First-principles data

At the transition-state theory on HSE06-D3(BJ)//r²SCAN+rVV10 level, the reaction N-H* + HfI4 → N-HfI3* + HI at a full inhibitor layer of acetic acid (bound by AcOH + NH2* → C2H3O2* + NH3; 4.3 per nm²) on amorphous Si3N4 surface with 4.3 NH2 nm⁻² and 4.3 NH nm⁻² (1.16 nm² cell, gas at 10 Pa) (remark: not checked against measurements; its edge-sharing tetrahedra may be unusually reactive; one patch of a glass that a learned potential made; the slab has a lower form; with estimated vibrations) shows an Arrhenius activation energy of the reaction from the adsorbed state at 250 °C of 1.68 eV, a log10(k/s⁻¹) from the adsorbed state at 250 °C of -3.0, a log10 of the rate constant of the reverse reaction in s⁻¹ at 250 °C of 9.2 and a log10 of the fraction of impinging molecules that react at 250 °C of -6.4.
According to ωB97M-V//ωB97X-D3(BJ), gaseous Sb(NMe2)3 (name: tris(dimethylamido)antimony) (remark: not checked against measurements) has an ionization energy without geometry relaxation of 7.60 eV and an adiabatic IP of 7.11 eV.
According to PBEsol ΔSCF on r²SCAN+rVV10 geometries, a C atom (in CH3; bonded to 3 H, and to Al of the surface; one of 2 alike) of reacted InMe3 (split into CH3In (on O) and 2 × CH3 (on Al)) on clean α-Al2O3(0001) surface (coverage 0.73 per nm²) (remark: its lab check passed, but had no case like this; other products may be lower) has a BE(C 1s) relative to E_vac of the surface prior to adsorption (single-line experimental calibration) of 288.40 eV.
At the harmonic transition-state theory on optB88-vdW//rev-vdW-DF2 level, the dissociation of adsorbed Al(CH3)Cl into adsorbed Al(CH3) and Cl on Ru(0001) (remark: the same calculation in rev-vdW-DF2 missed its lab check on barriers) shows a log10 of the forward rate constant in s⁻¹ at 200 °C of 12.0, a log10 of the forward rate constant in s⁻¹ at 300 °C of 12.1, a log10 of the forward rate constant in s⁻¹ at 400 °C of 12.1 and a 300 °C reverse rate constant per site at unit coverages, log10(k/s⁻¹) of 9.2.
According to r²SCAN, a Si dangling bond (backed by three N) with added OH near the interface of Si3N4 on the polar faces of GaN (1.0 Å into the amorphous Si3N4 from interface 2, the N face, (000-1), of GaN against Si3N4) (remark: one site in one model; shallow levels aren't counted; a lower structure may be missing) has a q (E_VBM ≤ EF ≤ E_CBM, GaN) of 0.00 e.
According to rev-vdW-DF2, Mo(OH)F4 on Mo(110) (remark: this method missed its lab check) has a formation energy w.r.t. Mo(s) + HF(g) + H2O(g) + H2(g) of -4.85 eV.
According to r²SCAN on r²SCAN+rVV10 geometries, a Hf atom (bonded to 4 Br, and to 2 O of the surface) of intact adsorbed HfBr4 on (-111)-oriented monoclinic HfO2 after surface hydroxylation (2.3 × 10¹⁴ terminal and 2.3 × 10¹⁴ bridging OH groups/cm²) (coverage 0.76 per nm²) (remark: at best metastable, as a reacted form is lower; a bond of the surface opens) has a Hf Bader charge (ground state) of 2.38 e, a QTAIM charge of Hf in the presence of the core hole, including the hole's charge of 2.33 e and a change in adsorbate Bader electron population from the ground state to the core-hole state (overestimates electron transfer) of 0.40.
According to PBE0-D3(BJ)//ωB97X-D3(BJ), the gas-phase ion-pair formation e⁻ + GeH(OMe) → Ge(OMe)⁺ + H⁻ + e⁻ (remark: not checked against measurements) has a minimum energy thermochemically required for the reaction at 0 K of 8.75 eV.